DFT results

Cu [Fm-3m], Al-B pair (Al on Cu's site and interstitial B), 108-site supercell, 3.17 Å apart, sharing 3 host neighbours, B beside 6 Cu; DFT-r2SCAN; nearest B–Cu separation: 1.94 Å
Pca2_1 Hf0.5Zr0.5O2 (001) slab in vacuum (6 cation layers), P along c, Hf and Zr ordered on alternate planes, F⁻ adsorption on the positive side and F-for-O substitution on the negative side, 1 of each per 26 Å²; LDA on r2SCAN+rVV10 geometries (remark: not checked against measurements); surface energy γ (mean of both faces, relative to the crystal and free HF and H2O at 0 K): 1.2 J/m²; ΔE vs. bulk m-phase (P21/c) and free HF and H2O at 0 K: 365.5 meV per cation; parent-crystal ΔE vs. bulk monoclinic (P21/c): 43.9 meV per cation; ΔE_vac (P+ surface minus P− surface): -0.90 eV
clean (110) facet of W, HfCl4 adsorbed on a full inhibitor layer of thiophene (bound by thiophene → C4H4S*; 2.7 per nm²), 1.48 nm² periodic slab model; rev-vdW-DF2//r2SCAN+rVV10 (remark: not checked against measurements); E_ads of the molecule (negative = bound): -0.64 eV
am-InGaZnO4 with a surface OH concentration of 6.9 per nm², surface In atom (bonded to 5 O; 1.4 Å below the surface's top heavy atom); HSE06 ΔSCF on r2SCAN+rVV10 geometries (remark: its lab check passed, but had no case like this; one small patch, and a learned potential made the glass; the surface is metastable, as it has a lower form); E_B(In 3d5/2) − E_B(substrate In 3d5/2): 0.73 eV